Simulation summary

Mg2O6SbSc [R3], V_O[0] (site 2 of 2), 40-atom cell by DD-RSH-CAM → calculated max. energy gap near E_F 4.544 eV, calculated HOMO-LUMO energy gap ΔE_HL 4.544 eV
AsAuO3 [C2/m], Au_As[0], 30-atom cell by r²SCAN → calculated max. energy gap near E_F 0.205 eV, calculated HOMO-LUMO energy gap ΔE_HL 0.205 eV
Br2Cl4Cs2Te [I4/mmm], V_Cl[0], 36-atom cell by HSE06 → calculated max. energy gap near E_F 1.628 eV, calculated HOMO-LUMO energy gap ΔE_HL 1.628 eV, total spin moment m_s of the cell 1 Bohr magnetons, maximum site-projected spin moment 0.368 Bohr magnetons
AlIn2P3 [P21], V_In[0] (site 1 of 2), 24-atom cell by r²SCAN → calculated max. energy gap near E_F 1.465 eV, calculated HOMO-LUMO energy gap ΔE_HL 0.000 eV